Computed values

Within RPBE on r2SCAN+rVV10 geometries, the Ru/o-ZrO₂/Ru stack in short circuit ((111)-oriented Pca2_1 film, (0001)-oriented metal) (6 cation planes thick, hcp Ru strained to fit the film, abrupt single-domain model, polarization counted from cubic fluorite, with 1/2 O added and 1/2 H added for each outermost cation at its top interface, polarized toward the top interface) (remark: the same calculation in HSE06 missed its lab check) is found to have an electron barrier Φ_e at the interface with negative bound polarization charge of 1.51 eV, an electron Schottky barrier height with polarization pointing toward the interface of 2.06 eV, a p-type Schottky barrier with polarisation pointing away from the interface of 2.43 eV and a hole SBH at the interface on the head side of the polarization vector of 1.88 eV. Within PBEsol on r2SCAN+rVV10 geometries, the Pt(111)/wz-Al₀.₆₇Sc₀.₃₃N(0001)/Pt(111) heterostructure under short-circuit conditions (8 cation planes thick, ordered alloy with zigzag chains of the rarer cation, fcc Pt strained to fit the film, abrupt single-domain model, with 1 N removed and 1 O added for each outermost cation at its top interface, polarized away from the top interface) (remark: the same calculation in HSE06 missed its lab check) is found to have an electron barrier Φ_e at the interface with negative bound polarization charge of 1.52 eV, an electron Schottky barrier height with polarization pointing toward the interface of 1.87 eV, a p-type Schottky barrier with polarisation pointing away from the interface of 1.37 eV and a hole SBH at the interface on the head side of the polarization vector of 1.03 eV. the Mo/o-HfO₂/Mo stack in short circuit ((001)-oriented Pca2_1 film, (110)-oriented metal) (8 cation planes thick, bcc Mo strained to fit the film, abrupt single-domain model, polarization counted from cubic fluorite, with 1/2 H added for each outermost cation at its top interface, polarized toward the top interface) was studied in TASK on r2SCAN+rVV10 geometries (remark: the same calculation in HSE06 missed its lab check), where its electron barrier Φ_e at the interface with negative bound polarization charge equals 2.40 eV, its electron Schottky barrier height with polarization pointing toward the interface equals 2.73 eV, its p-type Schottky barrier with polarisation pointing away from the interface equals 3.45 eV and its hole SBH at the interface on the head side of the polarization vector equals 3.12 eV. the VN(001)/wz-Al₀.₆₇Sc₀.₃₃N(0001)/VN(001) stack in short circuit (thickness = 8 cation planes, lower-concentration cation in ordered zigzag chains, misfit strain applied to the rock-salt VN electrodes, abrupt interfaces and a single domain assumed) was studied in spin-polarized r2SCAN+rVV10 on geometries relaxed without spin (remark: the same calculation in HSE06 missed its lab check; sensitive to spin), where its electron barrier Φ_e at the interface with negative bound polarization charge equals 1.62 eV, its electron Schottky barrier height with polarization pointing toward the interface equals 0.65 eV, its p-type Schottky barrier with polarisation pointing away from the interface equals 1.39 eV and its hole SBH at the interface on the head side of the polarization vector equals 2.37 eV. Within r2SCAN+rVV10, a shorted capacitor of wurtzite AlN (0001) between Pt(111) electrodes (8 cation planes thick, fcc Pt strained to fit the film, abrupt single-domain model, with 2/3 N added for each outermost cation at its top interface, polarized toward the top interface) (remark: the same calculation in HSE06 missed its lab check; an electrode reconstructed) is found to have an electron barrier Φ_e at the interface with negative bound polarization charge of 3.50 eV, an electron Schottky barrier height with polarization pointing toward the interface of 3.27 eV, a p-type Schottky barrier with polarisation pointing away from the interface of 1.42 eV and a hole SBH at the interface on the head side of the polarization vector of 1.65 eV. a ferroelectric Pca2_1 HfO₂(001) film sandwiched between Ti-terminated TiN(111) electrodes under short-circuit conditions (8 cation planes thick, rock-salt TiN strained to fit the film, abrupt single-domain model, polarization counted from cubic fluorite, with 1/2 O added and 1/2 H added for each outermost cation at its top interface, polarized away from the top interface) was studied in RPBE on r2SCAN+rVV10 geometries (remark: the same calculation in HSE06 missed its lab check), where its electron barrier Φ_e at the interface with negative bound polarization charge equals 1.04 eV, its electron Schottky barrier height with polarization pointing toward the interface equals 1.18 eV, its p-type Schottky barrier with polarisation pointing away from the interface equals 3.53 eV and its hole SBH at the interface on the head side of the polarization vector equals 3.39 eV. a ferroelectric Pca2_1 Hf₀.₅Zr₀.₅O₂(001) film sandwiched between N-terminated TiN(111) electrodes under short-circuit conditions (8-cation-layer single-domain film, chemically ordered alloy, rock-salt TiN electrodes strained to match it, abrupt interfaces, polarization relative to cubic fluorite, H-enriched top interface (1/2 atom added per outermost cation), polarized toward the top electrode) was studied in TASK on r2SCAN+rVV10 geometries (remark: the same calculation in HSE06 missed its lab check; an electrode reconstructed), where its electron barrier Φ_e at the interface with negative bound polarization charge equals 3.09 eV, its electron Schottky barrier height with polarization pointing toward the interface equals 4.39 eV, its p-type Schottky barrier with polarisation pointing away from the interface equals 2.29 eV and its hole SBH at the interface on the head side of the polarization vector equals 0.98 eV. Within RPBE on r2SCAN+rVV10 geometries, the Ru/o-HfO₂/Ru stack in short circuit ((111)-oriented Pca2_1 film, (0001)-oriented metal) (6 cation planes thick, hcp Ru strained to fit the film, abrupt single-domain model, polarization counted from cubic fluorite, with 1 O removed for each outermost cation at its top interface, polarized toward the top interface) (remark: the same calculation in HSE06 missed its lab check) is found to have an electron barrier Φ_e at the interface with negative bound polarization charge of 1.83 eV, an electron Schottky barrier height with polarization pointing toward the interface of 1.49 eV, a p-type Schottky barrier with polarisation pointing away from the interface of 2.68 eV and a hole SBH at the interface on the head side of the polarization vector of 3.01 eV. the Cr(001)/P4mm-PbZr₀.₅Ti₀.₅O₃(001)/Cr(001) junction in short circuit (17 cation planes thick, ending in (Zr,Ti)O2, ordered alloy, bcc Cr strained to fit the film, abrupt single-domain model) was studied in RPBE on r2SCAN+rVV10 geometries (remark: the same calculation in HSE06 missed its lab check; carriers spilled into the film in r2SCAN+rVV10, so barriers and fields reflect a pinned band edge, not the interface), where its electron barrier Φ_e at the interface with negative bound polarization charge equals 0.52 eV, its electron Schottky barrier height with polarization pointing toward the interface equals -0.10 eV, its p-type Schottky barrier with polarisation pointing away from the interface equals 1.98 eV and its hole SBH at the interface on the head side of the polarization vector equals 2.60 eV. a short-circuited metal-insulator-metal stack of Ir(110), monoclinic P21/c HfO₂(001) and Ir(110) (8-cation-layer film on the polar-phase lattice, 2-fold axis a parallel to the polar phase's long axis, fcc Ir coherently strained to the film, sharp interfaces, monodomain) was studied in PBEsol on r2SCAN+rVV10 geometries (remark: the same calculation in HSE06 missed its lab check), where its two-interface average electron barrier Φ_e equals 1.80 eV and its mean Schottky barrier for holes at the two interfaces equals 2.26 eV. Within TASK on r2SCAN+rVV10 geometries, the Pd/o-Hf₀.₅Zr₀.₅O₂/Pd stack in short circuit ((001)-oriented Pca2_1 film, (111)-oriented metal) (t_FE = 8 cation layers, ordered alloy, Pd (FCC) strained to match the FE, single domain, abrupt metal/FE interfaces, P = 0 for cubic fluorite) (remark: the same calculation in HSE06 missed its lab check; the electrode is strained by up to 5.4%) is found to have an electron barrier Φ_e at the interface with negative bound polarization charge of 2.77 eV, an electron Schottky barrier height with polarization pointing toward the interface of 3.47 eV, a p-type Schottky barrier with polarisation pointing away from the interface of 2.57 eV and a hole SBH at the interface on the head side of the polarization vector of 1.87 eV. Within TASK on r2SCAN+rVV10 geometries, a shorted capacitor of polar (Pca21) Hf0.5Zr0.5O2 (001) between O-ended RuO2(100) electrodes (8 cation planes thick, ordered alloy, rutile RuO2 strained to fit the film, abrupt single-domain model, polarization counted from cubic fluorite, with 1/2 N added for each outermost cation at its top interface, polarized toward the top interface) (remark: the same calculation in HSE06 missed its lab check; sensitive to spin) is found to have an electron barrier Φ_e at the interface with negative bound polarization charge of 4.29 eV, an electron Schottky barrier height with polarization pointing toward the interface of 3.90 eV, a p-type Schottky barrier with polarisation pointing away from the interface of 1.11 eV and a hole SBH at the interface on the head side of the polarization vector of 1.50 eV. Within spin-polarized r2SCAN+rVV10 on geometries relaxed without spin, a short-circuited stack of SrO-terminated SrRuO₃(001) bottom electrode, tetragonal P4mm BaTiO₃ (001) film and Al(001) top electrode (slab of 17 cation planes, TiO₂-terminated, cubic perovskite SrRuO₃ and fcc Al strained to fit the film, sharp single-domain model, P directed toward the bottom interface) (remark: the same calculation in HSE06 missed its lab check; an electrode reconstructed; sensitive to spin; carriers spilled into the film in r2SCAN+rVV10, so barriers and fields reflect a pinned band edge, not the interface) is found to have an electron barrier Φ_e at the interface with negative bound polarization charge of -0.26 eV, an electron Schottky barrier height with polarization pointing toward the interface of 0.04 eV, a p-type Schottky barrier with polarisation pointing away from the interface of 2.49 eV and a hole SBH at the interface on the head side of the polarization vector of 2.19 eV. Within RPBE on r2SCAN+rVV10 geometries, a short-circuited RuAl(110)/Hf₀.₅Zr₀.₅O₂(001)/RuAl(110) capacitor with a ferroelectric Pca2_1 film (8 cation planes thick, ordered alloy, CsCl-type RuAl strained to fit the film, abrupt single-domain model, polarization counted from cubic fluorite, with 1 O removed for each outermost cation at its top interface, polarized away from the top interface) (remark: the same calculation in HSE06 missed its lab check) is found to have an electron barrier Φ_e at the interface with negative bound polarization charge of 1.32 eV, an electron Schottky barrier height with polarization pointing toward the interface of 1.60 eV, a p-type Schottky barrier with polarisation pointing away from the interface of 2.86 eV and a hole SBH at the interface on the head side of the polarization vector of 2.58 eV. Within PBEsol with a finer k-mesh on r2SCAN+rVV10 geometries, the Mo/o-Hf₀.₅Zr₀.₅O₂/Mo stack in short circuit ((001)-oriented Pca2_1 film, (110)-oriented metal) (8 cation planes thick, ordered alloy, bcc Mo strained to fit the film, abrupt single-domain model, polarization relative to cubic fluorite, Pt replacing the metal in the top electrode's first plane, P pointing away from the top interface) (remark: the same calculation in HSE06 missed its lab check; an electrode reconstructed) is found to have an electron barrier Φ_e at the interface with negative bound polarization charge of 1.93 eV, an electron Schottky barrier height with polarization pointing toward the interface of 1.26 eV, a p-type Schottky barrier with polarisation pointing away from the interface of 2.07 eV and a hole SBH at the interface on the head side of the polarization vector of 2.74 eV. the W/o-ZrO₂/W stack in short circuit ((001)-oriented Pca2_1 film, (110)-oriented metal) (8 cation planes thick, bcc W strained to fit the film, abrupt single-domain model, polarization counted from cubic fluorite, with 1/2 O added and 1/2 H added for each outermost cation at its top interface, polarized away from the top interface) was studied in RPBE on r2SCAN+rVV10 geometries (remark: the same calculation in HSE06 missed its lab check), where its electron barrier Φ_e at the interface with negative bound polarization charge equals 1.22 eV, its electron Schottky barrier height with polarization pointing toward the interface equals 1.68 eV, its p-type Schottky barrier with polarisation pointing away from the interface equals 2.72 eV and its hole SBH at the interface on the head side of the polarization vector equals 2.26 eV. a short-circuited TiC(111)/ZnO(0001)/TiC(111) capacitor with a wurtzite film and Ti-terminated electrodes (8 cation layers thick, rock-salt TiC strained to match the film, single domain) was studied in HSE06 band edges on the r2SCAN+rVV10 line-up (remark: this method missed its lab check; the electrode is strained by up to 5.7%; an interface reacted; sensitive to the k-mesh; a band edge is near the Fermi level in r2SCAN+rVV10, so carriers may spill into the film), where its electron barrier Φ_e at the interface with negative bound polarization charge equals -0.78 eV, its electron Schottky barrier height with polarization pointing toward the interface equals 0.85 eV, its p-type Schottky barrier with polarisation pointing away from the interface equals 3.33 eV and its hole SBH at the interface on the head side of the polarization vector equals 1.69 eV. Within HSE06 band edges on the r2SCAN+rVV10 line-up, a capacitor stack at 0 V (film: wurtzite Zn₀.₆₇Mg₀.₃₃O (0001), both electrodes: Zr (0001)) (monodomain film with 8 cation planes, chemically ordered with the minority cation in zigzag chains, lattice mismatch taken up by straining the hcp Zr) (remark: this method missed its lab check; an interface reacted; carriers spilled into the film in r2SCAN+rVV10, so barriers and fields reflect a pinned band edge, not the interface) is found to have an electron barrier Φ_e at the interface with negative bound polarization charge of -0.54 eV, an electron Schottky barrier height with polarization pointing toward the interface of 0.41 eV, a p-type Schottky barrier with polarisation pointing away from the interface of 3.97 eV and a hole SBH at the interface on the head side of the polarization vector of 3.02 eV. a shorted capacitor of monoclinic (P21/c) HfO₂ (001) between O-ended RuO₂(100) electrodes (8 cation planes thick, clamped to the polar phase's lattice, twofold axis a along the polar phase's long axis, rutile RuO2 strained to fit the film, single domain) was studied in RPBE on r2SCAN+rVV10 geometries (remark: the same calculation in HSE06 missed its lab check; an electrode reconstructed; an interface reacted), where its two-interface average electron barrier Φ_e equals 2.78 eV and its mean Schottky barrier for holes at the two interfaces equals 1.45 eV. a shorted capacitor of monoclinic (P21/c) HfO₂ (001) between Ta-ended TaN(111) electrodes (8 cation planes thick, clamped to the polar phase's lattice, twofold axis a along the polar phase's long axis, rock-salt TaN strained to fit the film, abrupt single-domain model) was studied in RPBE on r2SCAN+rVV10 geometries (remark: the same calculation in HSE06 missed its lab check), where its two-interface average electron barrier Φ_e equals 0.60 eV and its mean Schottky barrier for holes at the two interfaces equals 3.62 eV. Within r2SCAN+rVV10, a short-circuited VN(001)/PbTiO₃(001)/VN(001) heterostructure with PbTiO₃ in the tetragonal P4mm phase (16 cation planes thick, ending in TiO2 below and PbO above, rock-salt VN strained to fit the film, abrupt single-domain model, polarized toward the top interface) (remark: the same calculation in HSE06 missed its lab check; the electrode is strained by up to 5.3%; sensitive to spin; carriers spilled into the film in r2SCAN+rVV10, so barriers and fields reflect a pinned band edge, not the interface; electrons in the film probably pin an interface's barrier) is found to have an electron barrier Φ_e at the interface with negative bound polarization charge of 0.04 eV, an electron Schottky barrier height with polarization pointing toward the interface of -0.11 eV, a p-type Schottky barrier with polarisation pointing away from the interface of 1.99 eV and a hole SBH at the interface on the head side of the polarization vector of 2.15 eV. Within PBEsol with a finer k-mesh on r2SCAN+rVV10 geometries, a shorted capacitor of polar (Pca21) Hf0.5Zr0.5O2 (001) between W(110) electrodes (8 cation planes thick, ordered alloy, bcc W strained to fit the film, abrupt single-domain model, polarization counted from cubic fluorite, with Hf in place of all the outermost cations at its top interface, polarized toward the top interface) (remark: the same calculation in HSE06 missed its lab check) is found to have an electron barrier Φ_e at the interface with negative bound polarization charge of 1.30 eV, an electron Schottky barrier height with polarization pointing toward the interface of 1.71 eV, a p-type Schottky barrier with polarisation pointing away from the interface of 2.75 eV and a hole SBH at the interface on the head side of the polarization vector of 2.34 eV. a capacitor stack at 0 V (film: wurtzite AlN (0001), both electrodes: Ru (0001)) (8 cation planes thick, hcp Ru strained to fit the film, abrupt single-domain model, with 1/3 N removed for each outermost cation at its top interface, polarized toward the top interface) was studied in RPBE on r2SCAN+rVV10 geometries (remark: the same calculation in HSE06 missed its lab check; a band edge may be pinned at the Fermi level), where its electron barrier Φ_e at the interface with negative bound polarization charge equals 2.51 eV, its electron Schottky barrier height with polarization pointing toward the interface equals 0.18 eV, its p-type Schottky barrier with polarisation pointing away from the interface equals 1.75 eV and its hole SBH at the interface on the head side of the polarization vector equals 4.07 eV. Within RPBE on r2SCAN+rVV10 geometries, a shorted capacitor of polar (Pca21) Hf0.5Zr0.5O2 (001) on Ti-ended TiN(111) and under Al(111) (8 cation planes thick, ordered alloy, rock-salt TiN and fcc Al strained to fit the film, abrupt single-domain model, polarization counted from cubic fluorite, polarized toward the top interface) (remark: the same calculation in HSE06 missed its lab check; the top electrode is strained by up to 6.9%; an electrode reconstructed) is found to have an electron barrier Φ_e at the interface with negative bound polarization charge of 0.92 eV, an electron Schottky barrier height with polarization pointing toward the interface of 1.58 eV, a p-type Schottky barrier with polarisation pointing away from the interface of 3.25 eV and a hole SBH at the interface on the head side of the polarization vector of 2.59 eV.